Computed values

formula; symmetry; functional; remark; bulk modulus [GPa]
MgMn2P2; P-3m1; PET-OMat-S (machine-learned potential); -; 99
NbRuRhAl; No. 119; SevenNet-l3i5 (machine-learned potential); -; 224
Nb2RuMo; No. 47; GGA-PBEsol; -; 244
Nb2Pb; No. 139; DFT-LDA; -; 162
SrMgCu2Ga2; P-3m1; GGA-PBEsol; -; 63
BaTl2Te4; No. 125; GGA-PBEsol; -; 21
ZrPbO4; No. 119; PET-OMat-S+D3(BJ) (machine-learned potential); -; 145
TiMoNbIr; No. 216; SevenNet-0 (machine-learned potential); -; 236
Cd3Hg2SeTe4; No. 119; Stillinger-Weber (force field); -; 44
ZnSnBr6; No. 148; PET-MAD-S 1.6+D3(BJ) (machine-learned potential); -; 33
NaCdP; No. 216; GGA-PBEsol; -; 51
Hf2SnSiO8; Cmm2; GGA-PBEsol; -; 230
IrPtSi2; No. 26; PET-OMat-S (machine-learned potential); -; 196
TaVWRu; No. 99; HSE; -; 273
rock-salt SnAs; No. 225; PET-OMAD-S (machine-learned potential); -; 69
Cd2SnS2Se; No. 156; GGA-PBEsol; -; 72
ordered W0.5Mo0.5Pt; No. 123; GGA-PBEsol; -; 312
CaLaAu4; No. 44; PET-OMat-S (machine-learned potential); -; 67
AuRhTe2; R-3m; GGA-PBEsol; -; 80
W2AgCuAl8; P312; GGA-PBEsol; -; 129
WCu4Al; No. 65; GGA-PBEsol; -; 180
Nb3Pd; No. 223; GGA-PBEsol; -; 203
PdNiSn; No. 129; HISS; doubtful: the cell is unstable against strain in DFT; 152
ZrTaW8; No. 2; PET-MAD-S 1.6 (machine-learned potential); -; 209